Simulation summary

[PBEsol] BaHfAs2O8 (space group C2/m), cell parameters taken from BaTiAs2O8: frequency of the lowest Γ-point optical mode (negative values denote imaginary frequencies) = -37.20 cm-1, average electronic part of the relative permittivity = 3.394, isotropically averaged refractive index n(λ → ∞) = 1.842
[LDA] SrCuBi (space group P63/mmc): frequency of the lowest Γ-point optical mode (negative values denote imaginary frequencies) = 48.99 cm-1
[r2SCAN] Pd5Pt (space group P4/mmm): frequency of the lowest Γ-point optical mode (negative values denote imaginary frequencies) = 60.84 cm-1
[PBEsol] CuIn2AsTe2 (space group I-4m2): frequency of the lowest Γ-point optical mode (negative values denote imaginary frequencies) = 41.43 cm-1